Within HSE06, ordered Zr0.5Ti0.5TaGe (I4mm) is found to have a mean density of states in a window of roughly ±0.4 eV centred on EF of 0.408 states/eV per atom. TiVSi (titanium vanadium silicide) (P4/nmm) was studied in MACE-MPA-0 (machine-learned potential), where its lowest zone-centre optic mode frequency (negative when imaginary) equals 152.9 1/cm. ordered Ba0.25Sr0.75O (Pm-3m) (-1% biaxial strain in the (001) plane) was studied in rigid-ion Morse (force field), where its V/N equals 17.7 Å3/atom. Within HSE06, Sc2O (P63mc) is found to have a calculated Eg of 0.00 eV. Nb6TeSe (Pm-3) was studied in PBEsol, where its volumetric mass density equals 9.222 g/cm³, its mean NN distance equals 2.641 angstrom, its cell parameter a equals 5.162 angstrom, its average distance d_avg from Te to the 12 nearest atoms equals 2.891 angstrom and its average distance d_avg from Se to the 12 nearest atoms equals 2.881 angstrom. Within HISS, RuPd2NiGe2 (P-4m2) (+1% uniaxial strain along [001]) is found to have a V/N of 14.1 Å3/atom. VCr3B2 (vanadium chromium boride) (Fmm2) (+1.6% uniaxial strain along [001]) was studied in r²SCAN, where its lowest zone-centre optic mode frequency (negative when imaginary) equals -128.8 1/cm. Within PBEsol, the Al-Co-Rh-Ni compound AlCoRhNi (Pmmm) (remark: doubtful: the cell and its end members may not have kept one structure) is found to have a mixing enthalpy with respect to P4/mmm AlCo2Ni and P4/mmm AlRh2Ni of 44.06 meV/atom. Within optB86b-vdW, RbOsF6 (R-3m) is found to have a total magnetic moment per atom of 0.38 μB/atom. Cd3STe2 (P6_3mc) was studied in LDA, where its enthalpy of formation equals -0.42 eV per atom. Within optB86b-vdW, L12 Pt3Pd (on the lattice of Pt3Ag) is found to have a lowest zone-centre optic mode frequency (negative when imaginary) of 114.6 1/cm. Within BEEF-vdW, ZnAl2SnN4 (zinc aluminum tin nitride) (I-42m) is found to have an elastic constant C33 of 233.3 GPa, an elastic constant C44 of 126.3 GPa, a Poisson's ratio (Voigt–Reuss–Hill average) of 0.264, an aggregate compressional wave velocity VP of 7.474 km/s, a transverse elastic wave velocity in the polycrystal of 4.234 km/s and a θD from the mean sound velocity of 608.0 K. RbVBr6 (C2/m) (on the lattice of CsVBr6) was studied in r2SCAN+rVV10, where its calculated Eg equals 0.45 eV. Within AM05, the Mg-Lu-Zn compound MgLuZn (P-62m) is found to have a calculated Eg of 0.00 eV. the Zr-Ta-Ga-Al compound ZrTaGa4Al6 (I-42m) was studied in PBEsol, where its enthalpy of formation equals -0.20 eV per atom. Within HISS, TiWCoCu (Pmmm) (+2% uniaxial strain along [001], other dimensions held) is found to have a calculated Eg of 0.00 eV.